First-principles data

tetragonal AIS by perturbation theory (r2SCAN) → electronic permittivity, as AMSET was given it 6.6
monoclinic BaP2 [No. 14] by perturbation theory (r2SCAN) → electronic permittivity, as AMSET was given it 9.5
orthorhombic CuGaSeS [No. 24] by perturbation theory (r2SCAN) → electronic permittivity, as AMSET was given it 8.3
trigonal Mg4CdSe5 [No. 156] by perturbation theory (r2SCAN) → electronic permittivity, as AMSET was given it 4.6
monoclinic PbLa2Te4 [No. 12] by perturbation theory (r2SCAN) → electronic permittivity, as AMSET was given it 9.0
tetragonal Sr3Ge2O7 [No. 139] by perturbation theory (r2SCAN) → electronic permittivity, as AMSET was given it 3.9
Li2SiSe3 [Cc] by perturbation theory (r2SCAN) → electronic permittivity, as AMSET was given it 4.7
tetragonal magnesium germanium diphosphide [No. 122], temperature: 300, bands: hse06, carriers: holes, doping: 19 by perturbation theory (r2SCAN) → electronic permittivity, as AMSET was given it 8.4
monoclinic potassium wolframate [No. 12] by perturbation theory (r2SCAN+U) → electronic permittivity, as AMSET was given it 2.5
chalcopyrite MgGeSb2 by perturbation theory (r2SCAN) → electronic permittivity, as AMSET was given it 13.0
tetragonal In2SbP [No. 122] by perturbation theory (r2SCAN) → electronic permittivity, as AMSET was given it 12.4
orthorhombic BaYAgTe3 [No. 63] by perturbation theory (r2SCAN) → electronic permittivity, as AMSET was given it 7.9
Li2InAlTe4 [I-4] by perturbation theory (r2SCAN) → electronic permittivity, as AMSET was given it 6.1
trigonal BaInGeH [No. 156] by perturbation theory (r2SCAN) → electronic permittivity, as AMSET was given it 15.2
Ga4GeAs2Se [I-42m] by perturbation theory (r2SCAN) → electronic permittivity, as AMSET was given it 11.8
monoclinic Bi2OS2 [No. 12] by perturbation theory (r2SCAN) → electronic permittivity, as AMSET was given it 8.4